Simulation summary

an N dangling bond (backed by two Si and one Al) near the interface of Si3N4 on the polar faces of Al0.25Ga0.75N, 1.2 Å into the amorphous Si3N4 from interface 1, the metal face, (0001), of Al0.25Ga0.75N against Si3N4, total charge 0, reaction: N• + H2 → N-H + H by r2SCAN + harmonic transition-state theory (remark: one path at one site in one model; the released atom ends up bonded, not free; an end point may not be fully relaxed; only H's modes are counted, with one too many at the saddle; no tunnelling; not checked against measurements) => hydrogen/deuterium rate ratio of the back reaction at 125 °C 1.7, hydrogen/deuterium rate ratio of the back reaction at 400 °C 1.2
normal O site near the interface of an amorphous HfO2 film on amorphous In2O3, 6.5 Å into the amorphous In2O3 from interface 2, total charge +1, reaction: O-H → H on another O, sought towards the channel's middle by r2SCAN + harmonic transition-state theory (remark: one path at one site in one model; may include a change elsewhere in the stack; a doubtful saddle; no saddle lies above both ends; only H's modes are counted; no tunnelling; not checked against measurements) => hydrogen/deuterium rate ratio of the back reaction at 125 °C 0.9, hydrogen/deuterium rate ratio of the back reaction at 400 °C 0.9